Simulation summary

formula	space group	system	functional	remark	result
2H-WS$_2$	-	electrons as charge carriers	HSE06 + spin-orbit coupling	-	absolute Seebeck coefficient S(T = 900 K) at doping level N = 1e+18 cm⁻³ -743 μV K⁻¹; absolute Seebeck coefficient S(T = 900 K) at doping level N = 1e+19 cm⁻³ -545 μV K⁻¹; absolute Seebeck coefficient S(T = 900 K) at doping level N = 1e+20 cm⁻³ -348 μV K⁻¹; absolute Seebeck coefficient S(T = 900 K) at doping level N = 1e+21 cm⁻³ -162 μV K⁻¹
monoclinic Sr$_4$LaO$_{10}$B$_3$	#8	holes	HSE06 + spin-orbit coupling	-	absolute Seebeck coefficient S(T = 900 K) at doping level N = 1e+18 cm⁻³ 802 μV K⁻¹; absolute Seebeck coefficient S(T = 900 K) at doping level N = 1e+19 cm⁻³ 603 μV K⁻¹; absolute Seebeck coefficient S(T = 900 K) at doping level N = 1e+20 cm⁻³ 405 μV K⁻¹; absolute Seebeck coefficient S(T = 900 K) at doping level N = 1e+21 cm⁻³ 207 μV K⁻¹
orthorhombic In$_4$Se$_3$	#58	holes	HSE06 + spin-orbit coupling	-	absolute Seebeck coefficient S(T = 900 K) at doping level N = 1e+18 cm⁻³ 154 μV K⁻¹; absolute Seebeck coefficient S(T = 900 K) at doping level N = 1e+19 cm⁻³ 314 μV K⁻¹; absolute Seebeck coefficient S(T = 900 K) at doping level N = 1e+20 cm⁻³ 151 μV K⁻¹; absolute Seebeck coefficient S(T = 900 K) at doping level N = 1e+21 cm⁻³ 68 μV K⁻¹
CsCu2ICl2	P21/m	electrons	HSE06 + spin-orbit coupling	-	absolute Seebeck coefficient S(T = 900 K) at doping level N = 1e+18 cm⁻³ -520 μV K⁻¹; absolute Seebeck coefficient S(T = 900 K) at doping level N = 1e+19 cm⁻³ -324 μV K⁻¹; absolute Seebeck coefficient S(T = 900 K) at doping level N = 1e+20 cm⁻³ -145 μV K⁻¹
orthorhombic Sn$_2$Pd$_2$NbY	#31	holes	r²SCAN + spin-orbit coupling	The undoped crystal's own electrons and holes change the coefficient by 10 μV/K or more up to 10¹⁹ per cm³ at 600 K and up to 10²⁰ at 900 K, and the second set's often at heavier doping and lower temperature too. Those values, of which some even have their sign reversed, hang on the gap, and on giving electrons and holes the same relaxation time. HSE06 gives these bands a gap of 0.54 eV	absolute Seebeck coefficient S(T = 900 K) at doping level N = 1e+18 cm⁻³ -70 μV K⁻¹; absolute Seebeck coefficient S(T = 900 K) at doping level N = 1e+19 cm⁻³ 7 μV K⁻¹; absolute Seebeck coefficient S(T = 900 K) at doping level N = 1e+20 cm⁻³ 288 μV K⁻¹; absolute Seebeck coefficient S(T = 900 K) at doping level N = 1e+21 cm⁻³ 169 μV K⁻¹
triclinic SnAg$_2$BaSe$_3$S	#1	electrons as charge carriers	r²SCAN + spin-orbit coupling	The undoped crystal's own electrons and holes change the coefficient by 10 μV/K or more up to 10¹⁸ per cm³ at 600 K and up to 10¹⁹ at 900 K, and the second set's often at heavier doping and lower temperature too. Those values hang on the gap, and on giving electrons and holes the same relaxation time. r2SCAN usually makes a gap too narrow. HSE06 gives these bands a gap of 0.98 eV	absolute Seebeck coefficient S(T = 900 K) at doping level N = 1e+18 cm⁻³ -159 μV K⁻¹; absolute Seebeck coefficient S(T = 900 K) at doping level N = 1e+19 cm⁻³ -307 μV K⁻¹; absolute Seebeck coefficient S(T = 900 K) at doping level N = 1e+20 cm⁻³ -165 μV K⁻¹; absolute Seebeck coefficient S(T = 900 K) at doping level N = 1e+21 cm⁻³ -81 μV K⁻¹
rhombohedral GaAuO$_2$	#166	holes	HSE06 + spin-orbit coupling	-	absolute Seebeck coefficient S(T = 900 K) at doping level N = 1e+18 cm⁻³ 598 μV K⁻¹; absolute Seebeck coefficient S(T = 900 K) at doping level N = 1e+19 cm⁻³ 542 μV K⁻¹; absolute Seebeck coefficient S(T = 900 K) at doping level N = 1e+20 cm⁻³ 349 μV K⁻¹; absolute Seebeck coefficient S(T = 900 K) at doping level N = 1e+21 cm⁻³ 173 μV K⁻¹
spinel Rh$_2$ZnO$_4$	-	holes	r²SCAN + spin-orbit coupling	The undoped crystal's own electrons and holes change the coefficient by 10 μV/K or more up to 10¹⁸ per cm³ at 900 K, and the second set's often at heavier doping and lower temperature too. Those values hang on the gap, and on giving electrons and holes the same relaxation time. r2SCAN usually makes a gap too narrow. HSE06 gives these bands a gap of 2.92 eV	absolute Seebeck coefficient S(T = 900 K) at doping level N = 1e+18 cm⁻³ 331 μV K⁻¹; absolute Seebeck coefficient S(T = 900 K) at doping level N = 1e+19 cm⁻³ 695 μV K⁻¹; absolute Seebeck coefficient S(T = 900 K) at doping level N = 1e+20 cm⁻³ 505 μV K⁻¹; absolute Seebeck coefficient S(T = 900 K) at doping level N = 1e+21 cm⁻³ 307 μV K⁻¹